Simulation summary

GFN1-xTB (tight binding) run on Ge3Sn in R3m, -3% uniaxial strain along [11-20] finished: energy relative to the unstrained cell = 5.608 meV/atom, uniaxial stress, positive in tension = -2.218 GPa